Simulation summary

## Ag28O9 in P-42m, No. 111
DFT-r2SCAN results
magnetization M: 0.00 μB per atom

## Sc4Pd3Si5 in Pm, No. 6
DFT-r2SCAN results
magnetization M: 0.00 μB per atom

## antiperovskite lithium oxybromide in Pm-3m, No. 221
r²SCAN+D4 results
magnetization M: 0.00 μB per atom

## P4O9 in Pm
DFT-r2SCAN results
magnetization M: 0.00 μB per atom

## Ti2InN MAX phase
r²SCAN+rVV10 results
magnetization M: 0.00 μB per atom

## Rh3Pt7H2 in R-3m, No. 166
DFT-r2SCAN results
remark: the magnetic order is undecided
magnetization M: 0.36 μB per atom

## tungsten ditelluride (WTe2) in P-6m2, No. 187
r²SCAN+D4 results
magnetization M: 0.00 μB per atom

## SbAsTe2I2 in P3m1, No. 156
r²SCAN+rVV10 results
magnetization M: 0.00 μB per atom

## Li3PdSi in P6_3/mmc, No. 194
DFT-r2SCAN results
magnetization M: 0.00 μB per atom

## P4O6S4 in I-4c2, No. 120
r²SCAN+rVV10 results
magnetization M: 0.00 μB per atom

## HoZrSb in I4/mmm
DFT-r2SCAN results
remark: 4f moments left out; the magnetic order is undecided
magnetization M: 0.06 μB per atom

## Li6Au3In2Sb in I-4m2
DFT-r2SCAN results
magnetization M: 0.00 μB per atom